{"formula": "gas-phase reaction InCpCl2 → InCpCl + Cl", "xc": "PBE0-D3(BJ)", "In-Cl distance to the leaving ligand in the reactant [Å]": 2.329, "total Wiberg-Mayer bond order to the leaving ligand": 0.87, "relaxed force constant of the bond that breaks [N/m]": 202, "Bader charge on the leaving ligand in the reactant [e]": -0.59, "electronic dissociation energy to unrelaxed fragments [kJ/mol]": 373}
{"formula": "gas-phase reaction InHCl2 → InHCl + Cl", "xc": "PBE0-D3(BJ)", "In-Cl distance to the leaving ligand in the reactant [Å]": 2.314, "total Wiberg-Mayer bond order to the leaving ligand": 0.92, "relaxed force constant of the bond that breaks [N/m]": 215, "Bader charge on the leaving ligand in the reactant [e]": -0.58, "electronic dissociation energy to unrelaxed fragments [kJ/mol]": 392}
{"formula": "gas-phase reaction InCl2(OH) → InCl(OH) + Cl", "xc": "PBE0-D3(BJ)", "In-Cl distance to the leaving ligand in the reactant [Å]": 2.308, "total Wiberg-Mayer bond order to the leaving ligand": 0.90, "relaxed force constant of the bond that breaks [N/m]": 219, "Bader charge on the leaving ligand in the reactant [e]": -0.57, "electronic dissociation energy to unrelaxed fragments [kJ/mol]": 366}